| Formula | System | Theory | Remark | QCC C_Q for In-115 [MHz] |
|---|---|---|---|---|
| amorphous InGaZnO4 of low density (5.53 g/cm³) | In atom (bonded to 6 O at 2.11 to 2.31 Å), defect-free, quenched sample 3 | r2SCAN with semicore states | such values missed their lab check, which had only other elements; a learned potential made the glass | 145 |